HSE06 ΔSCF on r2SCAN geometries predicts that an O atom (of a hydroxyl; neighbours In at 2.17 Å (which has 6 O), In at 2.23 Å (5 O); H at 0.986 Å; 0.99 Å from the defect) at interstitial H (charge -1; as a hydroxyl; nearest metals In at 2.7 Å, In at 2.7 Å, In at 2.7 Å, In at 2.8 Å and Ga at 3.1 Å) in amorphous InGaZnO_x (In/Ga/Zn molar ratio 3/1/1) (remark: a learned potential made the glass; metals trap two of the electrons, and in HSE06 such forms are almost never as stable as charge +1; includes a lasting rearrangement of the glass; without the cell's charged background, about 0.2 eV higher per unit of positive charge) has a core-level O 1s binding-energy shift (relative to its element's mean in the defect-free film) of 0.78 eV.

LAK ΔSCF on r2SCAN geometries gives an O atom (neighbours Ga at 1.82 Å (which has 4 O), Ga at 2.08 Å (4 O), In at 2.15 Å (6 O), In at 2.27 Å (6 O); 2.36 Å from the defect) at an O vacancy (charge 0; the missing O was bonded to 1 In and 2 Ga; nearest metals In at 1.5 Å, Ga at 1.8 Å, Ga at 2.5 Å, Ga at 3.0 Å and Ga at 3.6 Å) in amorphous In-Ga mixed oxide with a molar In-to-Ga ratio of 1:1 (remark: not checked against measurements; a learned potential made the glass) a core-level O 1s binding-energy shift (relative to its element's mean in the defect-free film) of 0.37 eV.